With r2SCAN+SOC, we obtain for a K-on-Sr substitution in TaSrBa$_2$O$_6$ [P2$_1$/c, no. 14] (on 1 of 4 sublattice sites) (remark: doubtful: it includes the strain energy of another functional's geometry) a substitution energy E$_{sub}$ of 5.25 eV.
Calculations on an Al-on-Mo substitution in WC-type MoC (on 1 of 18 sublattice sites) with r2SCAN+SOC yield a substitution energy E$_{sub}$ of 2.84 eV.
Calculations on a Zn-on-Cd substitution in AlCd$_2$AgO$_4$ [I-42m, no. 121] (on 1 of 8 sublattice sites) with DFT-HSE06 yield a substitution energy E$_{sub}$ of -0.87 eV.
Calculations on an In-on-Sn substitution (site 1 of 3) in Sn$_3$Ge$_{13}$ [Cm, no. 8] (on 1 of 6 sublattice sites) with MACE-MPA-0 (machine-learned potential) yield a substitution energy E$_{sub}$ of 0.26 eV.
Calculations on a Co-on-Pd substitution in ZnAgPd$_2$ [Fm-3m, no. 225] (on 1 of 16 sublattice sites) with r2SCAN+rVV10 (remark: doubtful: the run may have ended in a false, metastable or unconverged electronic or spin state) yield a substitution energy E$_{sub}$ of 1.94 eV.
With DFT (LDA), we obtain for Ni substituting for Ge in MgGeP2 [I-42d] (1 in 8) (remark: doubtful: it includes the strain energy of another functional's geometry) a substitution energy E$_{sub}$ of 1.59 eV.
With DFT-r2SCAN, we obtain for I substituting for Te in Nb3AsTe3 [P63/m] (1 in 18) a substitution energy E$_{sub}$ of 0.44 eV.
Calculations on a Cl-on-O substitution (2-fold site) in ZnP$_2$O$_4$H$_4$ [Pmma, no. 51] (on 1 of 16 sublattice sites) with r2SCAN+rVV10 yield a substitution energy E$_{sub}$ of 4.43 eV.